Simulation summary

When cubic CdSe(110) on top of L-Mg2NF(001) is calculated with r2SCAN+rVV10 with HSE06 band edges, the valence band lineup (film measured from the substrate) is 0.207 eV and the conduction band lineup (film measured from the substrate) is -2.08 eV.

We ran r2SCAN+rVV10 with HSE06 band edges on orthorhombic KAs(001) on top of cubic Na2S(110), fit 2 and found that its valence band lineup (film measured from the substrate) is 2.80 eV and its conduction band lineup (film measured from the substrate) is 0.558 eV.

When rhombohedral KLaS2(10-14) on top of tetragonal CuInSe2(110) is calculated with r2SCAN+rVV10 with HSE06 band edges, the valence band lineup (film measured from the substrate) is -1.14 eV and the conduction band lineup (film measured from the substrate) is 1.56 eV.

When hexagonal InGaO3(0001) on top of hexagonal MoSe2(0001) is calculated with r2SCAN+rVV10 with HSE06 band edges, the valence band lineup (film measured from the substrate) is -2.57 eV and the conduction band lineup (film measured from the substrate) is -0.673 eV.

When F-43m BAs(110) on F-43m GaSb(110) is calculated with r2SCAN+rVV10 with HSE06 band edges, the valence band lineup (film measured from the substrate) is -0.332 eV and the conduction band lineup (film measured from the substrate) is 0.808 eV.

We ran r2SCAN+rVV10 with HSE06 band edges on ferroelectric orthorhombic HfO2(100) on top of cubic SrO(100) and found that its valence band lineup (film measured from the substrate) is -1.09 eV and its conduction band lineup (film measured from the substrate) is 0.172 eV.

We ran r2SCAN+rVV10 with HSE06 band edges on P-3m1 MgI2(0001) on P63mc CdS(0001)A and found that its valence band lineup (film measured from the substrate) is -1.15 eV and its conduction band lineup (film measured from the substrate) is 0.795 eV.

When C2221 BaNb2O6(021) on Pbca PdS2(001) is calculated with r2SCAN+rVV10 with HSE06 band edges, the valence band lineup (film measured from the substrate) is -2.16 eV and the conduction band lineup (film measured from the substrate) is 1.27 eV.

When trigonal Cs2PtC2(10-10) on top of monoclinic B4C(010) is calculated with r2SCAN+rVV10 with HSE06 band edges, the valence band lineup (film measured from the substrate) is 1.55 eV and the conduction band lineup (film measured from the substrate) is -0.717 eV.

When I-42d CuAlSe2(110) on Fm-3m K2O(110) is calculated with r2SCAN+rVV10 with HSE06 band edges, the valence band lineup (film measured from the substrate) is 0.421 eV and the conduction band lineup (film measured from the substrate) is -0.485 eV.

When orthorhombic LaInO3(110) on top of rhombohedral Al4C3(0001) is calculated with r2SCAN+rVV10 with HSE06 band edges, the valence band lineup (film measured from the substrate) is -2.44 eV and the conduction band lineup (film measured from the substrate) is -0.229 eV.

When cubic HfO2(111) on top of tetragonal Pr2O2Te(101) is calculated with r2SCAN+rVV10 with HSE06 band edges (remark: 4f levels left out), the valence band lineup (film measured from the substrate) is -4.71 eV and the conduction band lineup (film measured from the substrate) is -1.53 eV.